Simulation summary

According to HSE06 on r2SCAN+rVV10 geometries, HfS2 (P-3m1) with Nb on 11.1% of the Hf sites (1.7×10²¹ cm⁻³) (bulk layered crystal, periodic array of neutral dopants, at the undoped r2SCAN+rVV10 lattice, no spin-orbit coupling) (remark: not checked against measurements; its carriers are neither clearly free nor bound) has a calculated centre of gravity of the lowest majority-spin impurity band in the gap above the valence-band edge of 1.07 eV, a calculated lower band edge of the lowest impurity band in the majority-spin channel inside the gap, above the valence-band top of 1.00 eV, a calculated E$_{IB}$,top − E$_{VBM}$ for the lowest majority-spin in-gap impurity band of 1.20 eV, an electron filling of the lowest-lying majority-spin impurity band within the bandgap of 76 %, a localisation on the Nb atom of the lowest majority-spin in-gap impurity band of 59 % and a projection onto Nb's neighbours of the lowest-lying spin-majority in-gap impurity band of 16 %.